DFT results

With HSE06 hybrid DFT, we obtain for a neutral Ag vacancy in AuAg4In7 (space group Amm2) (24-atom cell) a N(E) within ~0.4 eV of E_F of 0.344 states/eV per atom.
Calculations on ScAl₅N₆(10-10) (space group P31m, #157) (film 4.8 angstroms in thickness) with GW (G₀W₀@r²SCAN) yield a calculated lowest direct bandgap of 4.430 eV.
Calculations on Zr₂Ta₄Mo₂SiGe₃ (space group C2, #5) with DFT (PBEsol) yield a calculated bandgap of 0.00 eV.
With mBJ, we obtain for a Ga-on-Ge substitution (Ga_{Ge}) (site 2 of 2) in CdZnGe₂As₄ (space group I-4, #82) (substitution level 1/8) a calculated maximum bandgap in the neighbourhood of the Fermi energy of 0.863 eV and a calculated E_LUMO − E_HOMO of 0.000 eV.
With r2SCAN meta-GGA, we obtain for an Y-on-Zr substitution (Y_{Zr}) in ZrIr₂In (space group P4/mmm, #123) (substitution level 1/8) an a of 4.343 Å, a cell length c of 3.659 Å, a mean dopant–neighbour distance over the 12 closest atoms of 2.965 Å and a per-atom volume change ΔV/V_0 of 0.699 %.
With SOGGA, we obtain for a neutral vacancy on the Cu sublattice (V_{Cu}) (next to 1 Cu and 11 Pd) in Pd₁₃Cu₃ (space group Amm2, #38) (periodic cell with 32 atoms) a N(E) within ~0.4 eV of E_F of 1.512 states/eV per atom.
Calculations on a Ge-on-O substitution (Ge_{O}) (next to 6 Ba) in Ba₃SiO₅ (space group I4/mcm, #140) (substitution level 1/20) with GW (G₀W₀@r²SCAN) (remark: doubtful) yield a calculated maximum bandgap in the neighbourhood of the Fermi energy of 1.533 eV and a calculated E_LUMO − E_HOMO of 1.533 eV.
With r2SCAN meta-GGA, we obtain for HfRhPtIn (space group I-4m2, #119) a calculated bandgap of 0.00 eV.
With HSE06 hybrid DFT, we obtain for the (11-20) surface of CoCu2Al3 (space group P3m1) (8.2 Å film) a calculated bandgap of 0.00 eV.
Calculations on Cl substituting for O (site 1 of 4) in CoP2O7 (space group C2) (1 in 21) with GAM yield a calculated maximum bandgap in the neighbourhood of the Fermi energy of 0.503 eV and a calculated E_LUMO − E_HOMO of 0.000 eV.
With MACE-MPA-0 (machine-learned potential), we obtain for a neutral H interstitial in ZrFe (space group Pm-3m) (32-atom cell, Zr-rich) a defect formation energy of -0.33 eV.
Calculations on a neutral vacancy on the Ga sublattice (V_{Ga}) (site 3 of 8) in Ga₈PAs₆Sb (space group Pm, #6) (periodic cell with 32 atoms) with r²SCAN+SOC yield a calculated maximum bandgap in the neighbourhood of the Fermi energy of 0.398 eV and a calculated E_LUMO − E_HOMO of 0.000 eV.